DFT results

crystal, case, method, remark, result
"hydroxylated α-cristobalite SiO2(101) (single silanols, 4.9 OH/nm²)", "C atom (in C4H8O; bonded to H, O and C, and to O of the surface) of reacted butanal (turned into C4H9O2 (with OH from the slab, on Si)), coverage 0.61 per nm²", r²SCAN ΔSCF on r²SCAN+rVV10 geometries, not checked against measurements; other products may be lower, "core-level C 1s binding-energy shift (relative to C bonded to H, O and C in gaseous butanal) -0.04 eV; initial-state part of the C 1s shift (relative to C bonded to H, O and C in gaseous butanal) 1.09 eV; final-state (screening) part of the C 1s shift (relative to C bonded to H, O and C in gaseous butanal) -1.13 eV"
adsorbate-free Ru (0001) facet, "C atom (in CH3; bonded to 3 H, and to 3 Ru of the surface) of the adsorbed product of the step GaMe3 → GaMe2* + Me*, coverage 0.99 per nm²", r²SCAN ΔSCF on r²SCAN+rVV10 geometries, not checked against measurements; the product may have lower forms, "core-level C 1s binding-energy shift (relative to C bonded to 3 H and Ga in gaseous GaMe3, after adding the adsorbate-free surface's work function) -0.41 eV; initial-state part of the C 1s shift (relative to C bonded to 3 H and Ga in gaseous GaMe3, after adding the adsorbate-free surface's work function) 2.67 eV; final-state (screening) part of the C 1s shift (relative to C bonded to 3 H and Ga in gaseous GaMe3, after adding the adsorbate-free surface's work function) -3.08 eV"